## CdSnHg2Te2S2 (P4/mmm)
DFT (PBEsol) results
lattice parameter along the a axis: 4.052 angstrom
lattice constant c: 12.11 angstrom
mass density: 7.952 g/cm^3
average distance from each atom to its closest neighbor: 2.865 angstrom
mean nearest-neighbour (NN) distance of tellurium for a coordination number of 6: 2.919 angstrom
mean nearest-neighbour (NN) distance of sulfur for a coordination number of 6: 2.919 angstrom